Calculations on Y4AlSiNO8 [P21/c] with DFT (PBEsol) yield an incompressibility of 142 GPa.
With rev-vdW-DF2, we obtain for ZnBi2Se4 [R3m, rhombohedral] an average volume per atom of 29.6 Å3/atom.